Compound  Space group  System  Theory  Remark  Result
sublimation 1/4 K4(OSiMe3)4(s) → KC3H9OSi(g)  -  molecular crystal in the F4̄3c structure, primitive cell of 2 formula units  PBE0-D4//rev-vdW-DF2  the same calculation in rev-vdW-DF2 missed its lab check on differences between like compounds  static sublimation energy without vibrational contributions 183.3 kJ mol⁻¹; heat of sublimation at 298 K 177.7 kJ mol⁻¹
Ta₂C  P3̄m1  N at a vacancy trap on the Ta sublattice  r2SCAN+rVV10 on rescaled r2SCAN geometries  not checked against measurements  base-10 logarithm of the number of vacancies per host atom needed to bind half of the nitrogen atoms at 100 °C -17.9; base-10 logarithm of the number of vacancies per host atom needed to bind half of the nitrogen atoms at 400 °C -10.4; base-10 logarithm of the number of vacancies per host atom needed to bind half of the nitrogen atoms at 800 °C -6.9
m-ZrO₂  -  Cu_{Zr}, charge -1, atom: O with 3 Zr at 2.04 to 2.18 Å, 3.1 Å from the defect  PBEsol ΔSCF on r2SCAN geometries  such values missed their lab check; the ground state's spin is unsure  O 1s core-level shift relative to the same site in the perfect crystal -0.89 eV; O 1s core-level shift with respect to the site-averaged pristine bulk value -0.67 eV
a-HfO₂ (6.7 OH/nm²)  -  surface Hf atom (bonded to 6 O, and to F of the adsorbate; 3.3 Å below the adsorbate-free surface's top heavy atom) beside intact adsorbed CH3F, coverage 0.84 × 10¹⁴ cm⁻²  r2SCAN ΔSCF on r2SCAN+rVV10 geometries  its lab check passed, but had no case like this; one small patch, and a learned potential made the glass; its calibration, in a metal, may not carry over; less sure for a transition metal in a compound  Hf 4f7/2 binding energy (referenced to the vacuum level of the adsorbate-free surface, calibrated to one measured line) 20.85 eV
SiH2(NHtBu)2 adsorbed on Si0.5Ge0.5(100), with OH on each dimer's Si and H on its Ge, on alternate sides of the row  -  intact molecule, surface coverage 0.41 nm^-2  r2SCAN+rVV10  one random arrangement of the alloy  d_min(H···N) for O-H···N hydrogen bonds donated by the surface 1.79 angstrom; largest change in C-N bond length on adsorption 0.038 angstrom; largest change in Si-N bond length on adsorption 0.034 angstrom; largest change in N-H bond length on adsorption 0.011 angstrom
carbon substituting for oxygen together with added hydrogen near the amorphous Al₂O₃/amorphous In₃GaZn₂O₈ interface  -  at a depth of 0.3 Å in amorphous Al₂O₃ from interface 1  DFT-HSE06  one site in one model; one charge is only metastable; the glass itself may hold the carrier; includes a wider rearrangement of the stack; its depth differs with its charge; this method missed its lab check  defect level (+3/-1) above EV of a-In₃GaZn₂O₈ 2.93 eV; defect level (+2/+1) above EV of a-In₃GaZn₂O₈ 2.34 eV
orthorhombic Hf₀.₅Zr₀.₅O₂ sandwiched between W(001) electrodes  -  Hf atom (bonded to 1 H at 2.04 Å and 6 O at 2.06 to 2.26 Å; bonded to the added H; 2.9 Å into the orthorhombic Hf0.5Zr0.5O2 from the electrode's outer plane that the polarization points towards) at interstitial H (1.4 Å outside the electrode's outer plane that the polarization points towards) in a stack  DFT-r2SCAN  one small model of the interface  net atomic charge of Hf from Bader analysis of the ground state 2.58 e; electron accumulation on the atom upon its core ionization, counted over bands within approx. 1 eV of the Fermi level 0.75
the gas-phase dissociative ionization e⁻ + AlMe2(NC4H8) → AlMe2⁺ + NC4H8 + 2 e⁻  -  ligand: pyrrolidino  r2SCAN-D4//ωB97X-D3(BJ)  not checked against measurements  thermodynamic energy threshold E_thr at 0 K 9.98 eV
amorphous In-Ga-Zn oxide (In:Ga:Zn = 4:1:1)  -  O atom (neighbours In at 2.15 Å (which has 4 O), In at 2.22 Å (5 O), In at 2.27 Å (6 O), In at 2.31 Å (6 O); 2.85 Å from the defect) at an O vacancy with one H 2.9 Å away (charge 0; as H on metal; the missing O was bonded to 3 In and 1 Zn; the metals nearest to the vacant site are In at 2.1 Å, In at 2.2 Å, Zn at 2.3 Å, In at 2.3 Å and In at 3.6 Å)  LAK on r2SCAN geometries  a learned potential made the glass; it may ionize in a larger cell; this form is never the stable one in HSE06  s contribution to the local spin moment in the PAW sphere 0.005 electrons; p contribution to the atom's net spin in its projector augmented-wave (PAW) sphere 0.049 electrons
initially bare amorphous Al2O3, after adsorbing 5.4 HCl per nm²  -  1.11 nm² cell  r2SCAN+rVV10  a rebuilt layer, which a real surface needn't reach; one patch of a glass that a learned potential made  surface-modification-induced change in vacuum level relative to the electrostatic potential at the slab center 0.79 eV
GaP  -  Sn_{P}, total magnetic moment 1 μB for q = 0 and 0 μB for q = -1  HISS + one-dimensional multiphonon theory with HSE06 coupling  from an extrapolated curve; other routes probably dominate; such values missed their lab check badly, and real capture can be far faster  hole trapping cross-section at 300 K, direct multiphonon mechanism, trap charge -1 before capture 6.3e-16 cm²
a free-standing (101) film of 5 cation layers cut from tetragonal (P42/nmc) Hf0.5Zr0.5O2  -  indexed on a 3.6 × 3.6 × 5.2 Å cell, Hf and Zr in alternate planes, with 1 × (O added as a peroxide) on each face per 45 Å² cell  LDA on r2SCAN+rVV10 geometries  not checked against measurements; the bare film is only metastable  adsorption energy per O atom as peroxide, relative to the bare film and O₂ (negative if favorable) -0.502 eV
amorphous Ga-Zn-O with Ga:Zn = 5:1  -  O atom (bonded to 3 Ga and 1 Zn; 2.54 Å from the defect) at an O vacancy (charge +2; the missing O was bonded to 2 Ga and 2 Zn; nearest metals Ga at 2.2 Å, Ga at 2.4 Å, Zn at 2.5 Å, Zn at 2.8 Å and Ga at 3.4 Å)  DFT-r2SCAN  such values missed their lab check; a learned potential made the glass  ¹⁷O quadrupole coupling C_Q (eQV_zz/h) 1.83 MHz; EFG tensor asymmetry 0.77
bare Ir(111)  -  C atom (bonded to 3 H and C) of intact adsorbed (1,3-cyclohexadiene)(methylcyclopentadienyl)iridium, coverage 0.98 per nm²  r2SCAN ΔSCF on r2SCAN+rVV10 geometries  not checked against measurements; partly dissociated, with a bond stretched by over 18%  core-level C 1s binding-energy shift (relative to C bonded to 3 H and C in gaseous Ir(MeCp)(chd), after adding the adsorbate-free surface's work function) -0.81 eV; initial-state part of the C 1s shift (relative to C bonded to 3 H and C in gaseous Ir(MeCp)(chd), after adding the adsorbate-free surface's work function) 1.29 eV
a 4-atom In cluster on bare cubic TaN(100), distorted  -  lowest form found, unreacted with the surface  RPBE  the same calculation in r2SCAN+rVV10 missed its lab check; a soft, vacancy-free slab, unlike the real crystal  per-atom dissociation energy of the supported cluster into isolated adatoms 0.23 eV; detachment energy of one atom to an isolated adatom 0.27 eV; average binding energy per atom of the supported cluster, free-atom reference (positive = bound) 1.87 eV; splitting energy into 2-atom + 2-atom adsorbed clusters 0.14 eV
4H-SiC  P6₃mc  C_{Si}–Si_{C} complex, 4H polytype, charge +1, spin 1/2, on the hexagonal site of C and the quasi-cubic site of Si, about Cs symmetry, nucleus: Si with 3 C at 1.85 to 1.87 Å and 1 Si at 2.26 Å, 2.26 Å from the atom with the most spin, mean of 2 alike  DD-PBE0 on HSE06 geometries  the isotropic part lacks core polarization  ²⁹Si isotropic hf coupling (Axx + Ayy + Azz)/3 -6.80 MHz; ²⁹Si dipolar hyperfine coupling T (A∥ = a_iso + 2T) -15.9 MHz
PtAl₂  Fm3̄m  C1 (fluorite) structure, fully relaxed tensile deformation in the [210] direction  DFT-r2SCAN  past the first instability in r2SCAN  lateral strain ε_lat parallel to [001] at 25% axial extension -7.6 %; lateral strain ε_lat parallel to [001] at 27.5% axial extension -7.9 %; lateral strain ε_lat parallel to [001] at 30% axial extension -8.2 %; lateral strain ε_lat parallel to [001] at 32.5% axial extension -8.5 %; lateral strain ε_lat parallel to [001] at 35% axial extension -8.7 %; lateral strain ε_lat parallel to [001] at 37.5% axial extension -8.8 %
a shorted capacitor of tetragonal (P4mm) PbTiO3 (001) between Ru(0001) electrodes  -  11 cation planes thick, ending in TiO2, hcp Ru strained to fit the film, abrupt single-domain model  RPBE on r2SCAN+rVV10 geometries  not checked against measurements; a band edge is near the Fermi level in r2SCAN+rVV10, so carriers may spill into the film  out-of-plane internal field E_int in the film (positive if parallel to the polarization) -0.7 MV/cm
bare Ni(111)  -  ordered monolayer of the alkyne C8H6 (R-C≡CH → RCC* + ½ H2, R = phenyl), 3.21 molecules per nm², 1 per cell  r2SCAN+rVV10 on rev-vdW-DF2 geometries  this kind of calculation missed its lab check; such changes were mostly too negative  coating-induced work function change -1.06 eV
ZnSe (F-43m) with Br on 1.56% of the Se sites (3.4×10²⁰ cm⁻³)  -  periodic array of neutral dopants, at the undoped r2SCAN lattice, no spin-orbit coupling  TASK on r2SCAN geometries  not checked against measurements  band velocity at the Fermi surface normalized to the undoped band's (corrected for the dopant array's band folding) 0.99; spectral weight of the unfolded band at the Fermi surface 98 %; Br-derived fraction of the band at the Fermi level EF 1.0 %; projected weight of the undoped band on the atom to be replaced, at the Fermi surface 0.8 %
amorphous Ga-Zn-O with Ga:Zn = 1:2  -  Ga atom (bonded to 4 O at 1.83 to 1.85 Å), sample 7, generated by quenching, no defect introduced  DFT-r2SCAN  such values missed their lab check; a learned potential made the glass  quadrupole interaction constant C_Q of the ⁷¹Ga nucleus 4.6 MHz; EFG tensor asymmetry 0.89
a single H adatom on Mo(211)  -  -  r2SCAN+rVV10  this method missed its lab check on barriers; the slab's magnetism may be an artefact  ΔE_hop, easy direction 0.418 eV; hopping diffusion barrier E_hop along the next-easiest direction after the easiest 0.489 eV
Ga₇AlAs₈  F4̄3m  Fe_{Ga}, ordered-alloy host, Wyckoff position 24g, coordinated by 4 As atoms (mean bond length 2.46 Å)  r2SCAN with HSE06 band edges  spin-orbit coupling matters here, and is left out; less sure for a partly filled d or f shell; this method missed its lab check  (0/−) level relative to the valence band maximum 0.74 eV; (0/−) level's depth below the conduction band minimum 0.75 eV
Ti(CH3)Cp2 adsorbed on Si/Ti-terminated C54-TiSi2(131) (axes a < b < c)  -  -  rev-vdW-DF2  this method missed its lab check; an adsorbate's ring lies on the surface, and has nearly left its metal  formation energy relative to Ti(s), CH₄(g) and H₂(g) 8.22 eV